First-principles data

crystal  space group  case  functional  532 nm reflectivity contrast between light polarizations [points]
lithium copper silicide (Li9Cu5Si5)  I-4  wavelength: 532, thickness: 10  PBEsol  1